DFT results

crystal  symmetry  theory  remark  energy of mixing from Mn2IrRh2PtAl2 and Mn2IrRh2PtGa2 in the P-4m2 structure [meV/atom]
Mn<sub>4</sub>Ir<sub>2</sub>Rh<sub>4</sub>Pt<sub>2</sub>Al<sub>3</sub>Ga  Fmm2  r²SCAN  doubtful: it includes the strain energy of another functional's geometry  -0.609
Mn<sub>2</sub>IrRh<sub>2</sub>PtAlGa  I2<sub>1</sub>2<sub>1</sub>2<sub>1</sub>  LDA  doubtful: it includes the strain energy of another functional's geometry  -0.805